Calculated properties

- (100) α-HoSF surface, film 7.5 angstroms in thickness: SevenNet-0 (machine-learned potential) surface energy 0.7 J/m²
- HfB2, (10-11) film, about 15 Å thick, with Zr for the outermost Hf: DFT (PBEsol) density of states within about 0.2 eV of the Fermi level 0.187 states/eV per atom
- β-PbO2 (space group P42/mnm), Se substituting for O, 1 in 16: r2SCAN meta-GGA substitution energy 2.8 eV
- NaH<sub>3</sub>Si<sub>2</sub>O<sub>6</sub> (space group Fdd2): DFT (PBEsol) formation energy -2.1 eV per atom
- sodium barium niobium oxide NaBaNb<sub>2</sub>O<sub>6</sub> (space group P4/mmm): HSE06 hybrid DFT elastic constant C33 393.0 GPa, elastic constant C44 91.00 GPa, Poisson's ratio (Hill average) 0.263
- Lu<sub>5</sub>Sn<sub>3</sub> intermetallic (space group P6<sub>3</sub>/mcm), Ti<sub>Lu</sub> (8-fold site), doped with 10% titanium: r2SCAN meta-GGA (remark: doubtful) net spin moment of the cell 2.486 μB, largest spin moment on one atom 1.246 μB
- Ta4NbW11 (space group P-4m2), neutral W vacancy (site 1 of 7), 32-atom cell: DFT (PBEsol) density of states within about 0.4 eV of the Fermi level 0.581 states/eV per atom
- YPd<sub>3</sub>Ga<sub>4</sub> intermetallic (space group P4/mmm): HSE06 hybrid DFT formation energy -0.7 eV per atom
- tantalum aluminum silicide Ta<sub>5</sub>AlSi<sub>2</sub> (space group Fmmm), Pb<sub>Al</sub>, substituted fraction x = 1/4: HSE06 hybrid DFT substitution energy 2.1 eV
- barium magnesium oxide BaMgO<sub>2</sub> (space group Pnma): SevenNet-0 (machine-learned potential) formation energy -2.6 eV per atom
- ilmenite-type calcium stannate, Ru<sub>Sn</sub>, substituted fraction x = 1/8: DFT (PBEsol) substitution energy 2.9 eV
- indium gallium arsenide InGaAs<sub>2</sub>, thin (110)-oriented layer, roughly 8 Å in thickness, outermost As sites occupied by Sb: HSE06 hybrid DFT theoretical band gap 1.1 eV
- β-MoGe2 (space group I4/mmm): DFT-LDA density of states within about 0.4 eV of the Fermi level 0.266 states/eV per atom
- lithium radium silver arsenide LiRaAgAs<sub>2</sub> (space group I-4m2), (100) surface plane, film 9.2 angstroms in thickness: DFT (PBEsol) work function 3.0 eV
- titanium iron rhodium boride Ti<sub>2</sub>FeRh<sub>5</sub>B<sub>2</sub> (space group P4/mbm), V<sub>B</sub><sup>×</sup>, 40 atoms per supercell: r²SCAN+rVV10 (remark: doubtful) spin polarisation near the Fermi level -9.40 %, net spin moment of the cell 20.33 μB
- magnesium tantalum oxide Mg<sub>3</sub>Ta<sub>6</sub>O<sub>11</sub> (space group P-3m1), Br<sub>O</sub> (next to 4 Ta), substituted fraction x = 1/22: BEEF-vdW (remark: doubtful: it includes the strain energy of another functional's geometry) substitution energy 7.3 eV